Computed values

## Cl-covered Si(001)-2×1, neutral P atom on Si's site, 2.36 nm² cell
rev-vdW-DF2//r2SCAN+rVV10 results
remark: r2SCAN+rVV10 missed its lab check
segregation energy from the ninth to the sixth atomic layer, negative if favourable: 0.00 eV
segregation energy from the ninth atomic layer to the top atomic layer, with that site's Cl gone to the gas as ½ Cl2 (negative if favourable): 1.01 eV

## clean Si(001)-(2×1) surface, εxx = εyy = −1.5%, neutral Ge atom on Si's site, 2.29 nm² cell
HSE06-D3(BJ)//r2SCAN+rVV10 results
remark: r2SCAN+rVV10 missed its lab check
segregation energy from the ninth to the sixth atomic layer, negative if favourable: 0.00 eV

## clean Si(001)-2×1, strained by −1.5% in its plane, neutral Sn atom on Si's site, 2.29 nm² cell
rev-vdW-DF2//r2SCAN+rVV10 results
remark: r2SCAN+rVV10 missed its lab check
segregation energy from the ninth to the sixth atomic layer, negative if favourable: -0.02 eV

## chlorine-terminated Si(001)-2×1 surface, neutral Sb atom on Si's site, 2.36 nm² cell
HSE06-D3(BJ)//r2SCAN+rVV10 results
remark: r2SCAN+rVV10 missed its lab check; its electronic state is in doubt
segregation energy from the ninth to the sixth atomic layer, negative if favourable: 0.00 eV
segregation energy from the ninth atomic layer to the top atomic layer, with that site's Cl gone to the gas as ½ Cl2 (negative if favourable): 0.45 eV

## chlorine-terminated Ge(001)-2×1 surface, neutral Sn atom on Ge's site, 1.28 nm² cell
RPBE//r2SCAN+rVV10 results
remark: r2SCAN+rVV10 missed its lab check
segregation energy from the ninth to the sixth atomic layer, negative if favourable: -0.01 eV

## 2×1-reconstructed clean Ge(001), neutral Sb atom on Ge's site, 1.28 nm² cell
r2SCAN+rVV10 results
remark: this method missed its lab check
segregation energy from the ninth to the sixth atomic layer, negative if favourable: -0.18 eV